[HSE06 hybrid DFT] non-crystalline Hf16.67Si16.67O66.67, substitutional indium on the silicon site, mean across sites (remark: this method failed its lab check; a learned potential made the glass): transition level above valence band (0/-1) = 1.23 eV, transition level below conduction band (0/-1) = 4.71 eV, transition level above valence band (-1/-2) = 4.75 eV, transition level below conduction band (-1/-2) = 1.19 eV, transition level above valence band (-2/-3) = 4.40 eV, transition level below conduction band (-2/-3) = 1.54 eV